Calculated properties

- GaAlAs$_2$ in the P-4m2 structure with 6.25% O occupancy of the As sublattice (1.4×10²¹ cm⁻³), ordered alloy, periodic array of neutral dopants, at the undoped r2SCAN lattice, site symmetry mm2, no spin-orbit coupling: r2SCAN (remark: not checked against measurements; another form is close in energy, and other methods may prefer it) energy of the Γ valley above the CBM (undoped) 0.074 eV, undoped-host energy of the Γ–M conduction valley 0.94 of the way from Γ toward M, measured from the CBM 0.303 eV
- GaAlAs$_2$ in the P-4m2 structure with 6.25% Te occupancy of the As sublattice (1.4×10²¹ cm⁻³), ordered alloy, periodically repeated neutral dopants, lattice constants fixed at the undoped r2SCAN values, no SOC: TASK on r2SCAN geometries (remark: not checked against measurements) energy of the Γ valley above the CBM (undoped) 0.159 eV, doping-induced shift of the Γ valley relative to the conduction band edge -0.067 eV, undoped-host energy of the Γ–M conduction valley 0.94 of the way from Γ toward M, measured from the CBM 0.352 eV, shift on doping of the conduction valley located 0.94 of the way from Γ to M relative to the conduction band minimum -0.048 eV
- diamond-structure Ge (Fd-3m) in which V replaces 1.56% of the atoms (N_V = 6.8×10²⁰ cm⁻³), periodically repeated neutral dopants, lattice constants fixed at the undoped r2SCAN values, no SOC, L-point conduction band edge: HSE06 on r2SCAN geometries (remark: not checked against measurements) energy of the Γ valley above the CBM (undoped) -0.042 eV, doping-induced shift of the Γ valley relative to the conduction band edge 0.020 eV, Δ-valley energy at 0.81 Γ–X relative to the CBM (undoped) 0.322 eV